Crystal & System & Functional & Remark & Result \\
\hline
the aqueous cleavage of the Ge-Ge bond of GeH(GeH3)F-GeH3 (a cluster model of germanium) by OH⁻ & 3 further explicit waters, etchant at 1 mol/L, associative path & r2SCAN-D4/SMD//B3LYP-D4 & this method missed its lab check; the change with temperature is unreliable; ωB97M-V's barriers for Ge and SiGe are far above those from measured etch rates & log10 of the pseudo-first-order Eyring rate constant per bond in s⁻¹ at 80 °C and 1 mol/L etchant 1.4 \\
rupture of the silicon–carbon bond of the low-k organosilicate model compound SiF3-CH3 by the F⁻ anion in an aqueous medium & 1 further explicit water, etchant at 1 mol/L, associative path & DLPNO-CCSD(T)/CBS//B3LYP-D4 plus ωB97M-V/SMD solvation & this method missed its lab check; the change with temperature is unreliable; with so few waters the separated reactants lie too high, so the etchant seems too reactive & log10 of the pseudo-first-order Eyring rate constant per bond in s⁻¹ at 80 °C and 1 mol/L etchant -8.2 \\
aqueous oxidation of the Si-H bond of Si(SiH3)(NH2)(OH)-H (a cluster model of silicon with nitrogen) by peracetic acid & 3 additional explicit water molecules, 1 M etchant, stepwise oxidation & PBE0-D3(BJ)/SMD//B3LYP-D4 & this method missed its lab check; the change with temperature is unreliable; probably overstates the barrier, as another protonated group would leave first & log10 of the pseudo-first-order Eyring rate constant per bond in s⁻¹ at 80 °C and 1 mol/L etchant 6.2 \\
tin silicate model compound Si(OH)3-OSn(OH)3 undergoing neutral Si–O hydrolysis in aqueous medium & pure water, 3 explicit water molecules added, via the associative pathway & ωB97M-V/C-PCM//B3LYP-D4 & this method missed its lab check; the change with temperature is unreliable; the metal has fewer neighbors than in many solids, so may react far more easily than its film; the metal may hold too few waters; forms with a further bridge, which can be much lower, were left out & per-bond log10 TST rate (rate in s⁻¹) in water alone at T = 80 °C 2.8; per-bond log10 TST rate (rate in s⁻¹) in water alone at T = 160 °C 4.5 \\